First-principles data

Task: estimate the r2SCAN+D4 result for monoclinic Ta2PtSe7 (C2/m).
Answer: sliding barrier ΔE_slide 2.85 meV/Å^2 and interlayer slip barrier (harder-to-shear interface if there are two) 2.85 meV/Å^2

Task: estimate the r2SCAN+rVV10 result for trigonal CrSe2 (P-3m1).
Answer: sliding barrier ΔE_slide 5.55 meV/Å^2 and interlayer slip barrier (harder-to-shear interface if there are two) 5.55 meV/Å^2

Q: What does r2SCAN+rVV10 give for monoclinic MnPd3Te8 (C2/m)?
A: The sliding barrier ΔE_slide is 11.35 meV/Å^2 and the interlayer slip barrier (harder-to-shear interface if there are two) is 11.35 meV/Å^2.

Q: What does rev-vdW-DF2 give for trigonal ordered InSe0.5S0.5 (P3m1)?
A: The sliding barrier ΔE_slide is 2.10 meV/Å^2 and the interlayer slip barrier (harder-to-shear interface if there are two) is 2.10 meV/Å^2.